| formula | space group | functional | volume [A^3/atom] |
|---|---|---|---|
| PaSi | Cmcm, No. 63 | r²SCAN | 21.3 |